Computed values

## InGaZnO$_4$ (amorphous, quench rate = 3 K/ps), O atom (bonded to 2 In, 1 Ga and 1 Zn; 3.05 Å from the defect) at an O vacancy holding two H (charge +2; as one H on metal and a hydroxyl; the missing O was bonded to 3 In and 1 Zn; nearest metals In at 2.1 Å, In at 2.1 Å, In at 2.6 Å, Zn at 2.7 Å and Ga at 3.2 Å)
LAK on r²SCAN geometries results
remark: such values missed their lab check; a learned potential made the glass; the sign means little, as η is near 1
quadrupole coupling C_Q of ¹⁷O: 1.79 MHz